formula, case, theory, remark, result
one adsorbed Au atom on an Mg(0001) substrate, -, r2SCAN+rVV10, this method missed its lab check on barriers, hopping diffusion barrier in the easiest direction 0.039 eV; barrier for exchange with a surface atom 0.569 eV
α-cristobalite SiO2(101) with 4.9 single silanols per nm², "V atom (in ClH2NOV; bonded to O, N and Cl, and to O of the surface) of the adsorbed product of the step O-VOCl2* + NH3 → O-VOCl(NH2)* + HCl (earlier: VOCl3 binds at O-H and loses Cl as HCl), coverage 0.61 per nm²", PBEsol ΔSCF on r2SCAN+rVV10 geometries, "not checked against measurements; the product may have lower forms; less sure, as electrons probably drifted into a level that the hole pulls down; less sure for a transition metal in a compound", core-level V 2p3/2 binding-energy shift (relative to V bonded to O and 3 Cl in gaseous VOCl3) -1.24 eV
bond cleavage in CoCl2* yielding CoCl* and Cl* on the Co/Si-terminated (100) facet of CoSi decorated with Si adatoms at 13.7 nm⁻², in-plane cell area 1.17 nm², harmonic transition-state theory on r2SCAN+rVV10//rev-vdW-DF2, the same calculation in rev-vdW-DF2 missed its lab check on clean surfaces' barriers; the saddle has no imaginary mode on a rigid slab; the slab's lower magnetic state isn't used, log10 of the reaction probability per collision from the gas (300 °C) 0.0
"fluorinated m-ZrO2(-111), F areal density 18.0 × 10¹⁴ cm⁻²", "reaction Zr* + 4 F* + 3 H2O(g) → Zr vacancy + ZrF(OH)3(g) + 3 HF(g) at a top Zr atom (originally bonded to 6 F; already out on the surface, 6.4 Å from its lattice site), restructured surface, 1.33 nm² supercell", r2SCAN+rVV10, "this method missed its lab check on which materials etch; the surface has many rebuilt forms, and lower ones may exist; the surface is metastable, as it has a lower form", overall reaction energy per atom removed 4.24 eV
"In-Ga-Zn oxide (amorphous, 1:3:2 metal atomic ratio)", O atom (of those within 4 Å) whose 1s level changes most at an O vacancy holding one H (charge +1), LAK ΔSCF on r2SCAN geometries, not checked against measurements; a learned potential made the glass; some sites include a lasting rearrangement of the glass, scatter (1σ) of the core-level O 1s binding-energy shift (over 24 sites) 0.51 eV
a-InGaO (In:Ga = 2:1), "O atom (neighbours Ga at 1.89 Å (which has 4 O), In at 2.25 Å (6 O), In at 2.26 Å (6 O), In at 2.36 Å (6 O)), pristine, quenched model 8", HSE06 ΔSCF on r2SCAN geometries, not checked against measurements; a learned potential made the glass, core-level O 1s binding-energy shift (relative to its element's mean in the defect-free film) 0.01 eV
B transport along the Σ11 (113)/[1-10] symmetric tilt grain boundary in face-centred cubic Cu, -, PBEsol, the same calculation in r2SCAN missed its lab check, segregation energy from its most stable site in bulk Cu (negative if bound) -1.23 eV
wurtzite Ga0.67Sc0.33N(0001) film sandwiched between two Mo(110) electrodes under short-circuit boundary conditions, "8 cation planes thick, ordered alloy with zigzag chains of the rarer cation, bcc Mo strained to fit the film, single domain, at the interface that the polarization points away from", r2SCAN+rVV10, not checked against measurements; the electrode is strained by up to 5.2%; an interface reacted, areal density of contacts from the film's N to the electrode's Mo 24.7 per nm²; shortest length of contacts from the film's N to the electrode's Mo 2.02 Å; mean length of contacts from the film's N to the electrode's Mo 2.20 Å; areal density of contacts from the film's Ga to the electrode's Mo 16.4 per nm²; shortest length of contacts from the film's Ga to the electrode's Mo 2.65 Å; mean length of contacts from the film's Ga to the electrode's Mo 2.96 Å